First-principles data

formula, space group, case, functional, remark, isotropic ²⁹Si hyperfine coupling a [MHz], axial ²⁹Si hyperfine coupling b (A∥ = a + 2b) [MHz]
Si, -, "pair made of a substitutional antimony dopant and a substitutional gold dopant, charge -1, spin 1/2, about Cs symmetry, nucleus: Si with 4 Si at 2.36 to 2.37 Å, 3.8 Å from the atom with the most spin, mean of 2 alike", HSE06, the isotropic part lacks core polarization, -23.6, -3.78
sinoite (Si2N2O), -, "pair made of boron replacing silicon and aluminum replacing silicon, charge +1, spin 3/2, about C1 symmetry, nucleus: Si with 1 O at 1.61 Å and 3 N at 1.69 to 1.78 Å, 1.78 Å from the atom with the most spin", PBEsol on HSE06 geometries, the isotropic part lacks core polarization, 8.38, -0.09
α-quartz SiO2, -, "pair made of copper in an interstitial position and gallium replacing silicon, charge -1, spin 1/2, about C1 symmetry, nucleus: Si with 4 O at 1.64 to 1.72 Å and 1 Cu at 2.34 Å, 2.34 Å from the atom with the most spin", DD-PBE0 on HSE06 geometries, this charge is never the stable one; the isotropic part lacks core polarization, -332, -23.9
4H-SiC, P63mc, "Ca on Si's site, 4H polytype, charge 0, spin 1, on the quasi-cubic site of Si, about Cs symmetry, nucleus: Si with 4 C at 1.86 to 1.91 Å, 1.86 Å from the atom with the most spin, mean of 4 alike", HSE06, the isotropic part lacks core polarization, 14.2, 0.26
zircon-type HfSiO4, -, "pair made of hydrogen in an interstitial position and a silicon-on-hafnium antisite defect, charge 0, spin 1/2, about C1 symmetry, nucleus: Si with 3 O at 1.68 to 1.74 Å, part of the defect and with the most spin", HSE06, this charge is never the stable one; the isotropic part lacks core polarization, -2046, -57.0
beta-Si3N4, -, "pair made of hafnium replacing silicon and carbon replacing silicon, charge -3, spin 1/2, about C1 symmetry, nucleus: Si with 4 N at 1.69 to 1.75 Å, 4.06 Å from the atom with the most spin", DD-PBE0 on HSE06 geometries, the isotropic part lacks core polarization, -20.8, -1.31